Computed values

CSi3 (P3m1), -1% biaxial strain in the (0001) plane / GFN1-xTB (tight binding) / density of states within about 0.2 eV of the Fermi energy 0.146 states/eV per atom / E_strain 2.472 meV/atom / mean biaxial stress (tension positive) -2.262 GPa
tetragonal NbLuO4 (P-4m2), under 4 GPa / r2SCAN / atomic volume 11.0 A^3/atom
tetragonal InCuO2 (P4mm), under 3 GPa / PBEsol (remark: doubtful) / ΔV/V_0 -4.237 %
monoclinic Mn4Ca3SrO12 (Pm) / PBE+U / E_form -2.49 eV atom⁻¹